Computed values

According to r2SCAN, rhombohedral Cs3H3MoO3 (space group R3) has a V/N of 20 Å³/atom.
According to HSE06, orthorhombic strontium europium palladium arsenide SrEuPd2As2 (space group Imm2) (remark: doubtful: it includes the strain energy of another functional's geometry) has a formation energy of -1.1 eV/atom.